Simulation summary

## perovskite SrTiO3, (111) film clamped to the lattice of SrNbO3, space group Cc
r2SCAN+rVV10 results
remark: not checked against measurements
O contribution to the valence band maximum: 0.98
Ti-projected weight of the conduction band edge: 0.88
O-projected weight of the conduction band edge: 0.09

## rutile TiO2 with 1 Zn for Ti and 2 interstitial H in 8 formula units, lowest arrangement found, stress-free, space group Cm
r2SCAN+rVV10 results
remark: not checked against measurements
O contribution to the valence band maximum: 0.74
Zn contribution to the valence band maximum: 0.19
Ti contribution to the valence band maximum: 0.07
Ti-projected weight of the conduction band edge: 0.93
O-projected weight of the conduction band edge: 0.07

## rutile (100) TiO₂/GeO₂ SL, fully relaxed P2/m cell, repeat of 1 + 3 cation layers
r2SCAN+rVV10 results
remark: not checked against measurements
O contribution to the valence band maximum: 0.99
Ti-projected weight of the conduction band edge: 0.66
Ge-projected weight of the conduction band edge: 0.21
O-projected weight of the conduction band edge: 0.14

## rutile (001) TiO₂/SiO₂ SL, fully relaxed C2/m cell, repeat of 7 + 1 cation layers
r2SCAN+rVV10 results
remark: not checked against measurements
O contribution to the valence band maximum: 0.97
Ti-projected weight of the conduction band edge: 0.92
O-projected weight of the conduction band edge: 0.07

## perovskite phase of GdScO₃, coherently strained (001) film, biaxial ε∥ = -2%, P21/m symmetry
r2SCAN+rVV10 results
remark: not checked against measurements; 4f levels left out
O contribution to the valence band maximum: 0.95
Sc-projected weight of the conduction band edge: 0.77
Gd-projected weight of the conduction band edge: 0.14
O-projected weight of the conduction band edge: 0.09

## rutile-phase TiO₂ containing 1 Al in place of Ti and 1 F in place of O per 8 formula units, fully strained (110) epilayer on IrO₂, lowest-energy configuration sampled, SG Cm
r2SCAN+rVV10 results
remark: not checked against measurements
O contribution to the valence band maximum: 0.99
Ti-projected weight of the conduction band edge: 0.94
O-projected weight of the conduction band edge: 0.05

## CaTiO₃ (perovskite, 8 f.u.) with 1 Y-for-Ti and 1 Nb-for-Ti substitutions, most favorable arrangement found, P1 symmetry, no external stress
r2SCAN+rVV10 results
remark: not checked against measurements
O contribution to the valence band maximum: 0.89
Y contribution to the valence band maximum: 0.06
Ti-projected weight of the conduction band edge: 0.77
Nb-projected weight of the conduction band edge: 0.16
O-projected weight of the conduction band edge: 0.05

## B1 MgO, (001) film at 0% biaxial strain, space group Fm-3m
r2SCAN+rVV10 results
remark: not checked against measurements
O contribution to the valence band maximum: 0.98
O-projected weight of the conduction band edge: 0.51
Mg-projected weight of the conduction band edge: 0.49

## TiO₂ with a rutile-type crystal structure, epitaxial (001) film with 25% of the strain needed to match RuO₂, P42/mnm symmetry
r2SCAN+rVV10 results
remark: not checked against measurements
O contribution to the valence band maximum: 0.98
Ti-projected weight of the conduction band edge: 0.97

## perovskite phase of SrTiO₃, coherently strained (001) film, biaxial ε∥ = -1%, I4cm symmetry
r2SCAN+rVV10 results
remark: not checked against measurements
O contribution to the valence band maximum: 0.98
Ti-projected weight of the conduction band edge: 0.95

## TiO₂ (anatase, 8 f.u.) with Ti partially replaced by 4 Ga and 4 Ta, lowest-energy config. found, stress = 0, SG P2/c
r2SCAN+rVV10 results
remark: not checked against measurements
O contribution to the valence band maximum: 0.98
Ta-projected weight of the conduction band edge: 0.65
Ga-projected weight of the conduction band edge: 0.27
O-projected weight of the conduction band edge: 0.08

## Pb-doped rutile TiO₂ with 1 Pb replacing Ti and 1 O vacancy per 16 formula units, space group Cm, lowest-energy configuration sampled, fully relaxed at zero pressure
r2SCAN+rVV10 results
remark: not checked against measurements; the rutile cell is partly reconstructed; the rutile cell can't hold a distortion that may lower it
O contribution to the valence band maximum: 0.97
Ti-projected weight of the conduction band edge: 0.95
O-projected weight of the conduction band edge: 0.05